DFT results

hydroxylated α-Al2O3(0001), with 15.3 bridging OH per nm², band of the O-H stretch of hydrogen-bonded OH bonded to two Al (the lower in wavenumber of 2 such; one mode per cell) at the reacting site after the step O-SiMe3* + ZnEt2 → O-ZnEt* + SiMe3Et (earlier: SiMe3(NMe2) binds at O-H and loses NMe2 as HNMe2), 1.4 nm² cell / r2SCAN+rVV10 (remark: not checked against measurements; the product may have lower forms) / I_IR per cell (E ⊥ surface): 1.8 km/mol
(101) surface of α-cristobalite SiO2 with 4.9 NH2 groups per nm², band of the Si-N stretch of NH bonded to Hf and Si (mixed with the motion of the slab's own bonds; one mode per cell) at the reacting site after the step N-H* + HfCl4 → N-HfCl3* + HCl, cell area 1.6 nm² / r2SCAN+rVV10 (remark: not checked against measurements; one of several forms of this termination; the product may have lower forms) / I_IR per cell (E ⊥ surface): 200 km/mol
pristine Si(001)(2×1), band of the bend of SiH bonded to C and two Si (mixed with the antisymmetric Si-C stretch of C bonded to four Si; skeletal bend at C bonded to four Si; the lower in wavenumber of 2 such; one mode per cell) at the reacting site after the step SiH2Cl2(g) → SiHCl2* + H* (at the two atoms of one dimer (bare Si and bare C)), cell area 2.4 nm² / PBEsol (remark: not checked against measurements; the product may have lower forms; less sure, as it couples to atoms that were held; rough, from few k-points) / infrared intensity per cell, sum of the two in-plane polarizations: 73 km/mol
bare Mo(110), band of the rock of CH3 bonded to Mo and Si (mixed with the rock of CH3 bonded to Si; the highest in wavenumber of 3 such; one mode per cell) at the reacting site before the step Cl* + SiMe3* → SiMe3Cl (earlier: SiMe3Cl dissociates at its bond to Cl), 1.1 nm² cell / rev-vdW-DF2 (remark: not checked against measurements) / I_IR per cell (E ⊥ surface): 27 km/mol